Computed values

Formula  Symmetry  Case  Functional  Remark  Result
MgHfAs2  I-42d  -  GLLB-SC  -  hole mass (harmonic mean over directions) 1.499 m_e
elpasolite Rb2KFeF6  -  -  DFT-PBEsol  doubtful  hole mass (harmonic mean over directions) 3.192 m_e
CsMgI3  P63/mmc  on the lattice of CsMnI3  DFT (LDA)  -  hole mass (harmonic mean over directions) 0.933 m_e
MgCdZn2O4  P3m1  +2% biaxial strain in the (11-20) plane  DFT-PBE  -  hole mass (harmonic mean over directions) 0.696 m_e
RbAgO  I4/mmm  -1.5% biaxial strain in the (100) plane, other dimensions held  WC  -  hole mass (harmonic mean over directions) 3.339 m_e; energy relative to the unstrained cell 2.276 meV/atom; mean in-plane stress, positive in tension -1.089 GPa
Sn2GeSi5  P-42m  -  DFT-r2SCAN  -  hole mass (harmonic mean over directions) 0.156 m_e; shear modulus (Hill average) 51.84 GPa; Young's modulus (Hill average) 126.5 GPa; elastic constant C11 126.2 GPa; elastic constant C12 49.15 GPa
GaSc3AlN5  Cm  -  vdW-DF  -  hole mass (harmonic mean over directions) 0.476 m_e
Ga2AlPAs2  I-4m2  -  DFT-r2SCAN  -  hole mass (harmonic mean over directions) 0.208 m_e